According to DFT-r2SCAN, an O atom (bonded to 1 In, 1 Ga and 2 Zn; to 1 In, 2 Ga and 1 Zn without the defect; 3.66 Å from the defect) at interstitial H (charge -1; as a hydroxyl; nearest metals Ga at 2.4 Å, In at 2.5 Å, Zn at 2.6 Å, In at 2.6 Å and Ga at 3.5 Å) in a-InGaZnO₄ (cooling rate 3 K/ps) (remark: such values missed their lab check; a learned potential made the glass; metals trap two of the electrons, and in HSE06 such forms are almost never as stable as charge +1; includes a lasting rearrangement of the glass) has a C_Q(¹⁷O) of -3.82 MHz and an EFG tensor asymmetry of 0.78.